Calculated properties

r2SCAN predicts that rhombohedral ZrNb3O6(11-20) (No. 148) (terminated by O over O, NbO and NbO) has an outward relaxation of surface O atoms relative to the slab center of -0.12 Å. r2SCAN predicts that trigonal MgInAlF6(11-20) (No. 149) (terminated by F over F and F) has an outward relaxation of surface F atoms relative to the slab center of 0.05 Å. r2SCAN+rVV10 gives monoclinic Zn(NO3)2·2H2O(010) (No. 14) (terminated by O over O, N, H, half a layer of O, H and Zn) an outward relaxation of surface O atoms relative to the slab center of -0.06 Å. r2SCAN+U predicts that 2H-strontium nickelate(10-10) (terminated by Sr over O) has an outward relaxation of surface Sr atoms relative to the slab center of -0.25 Å.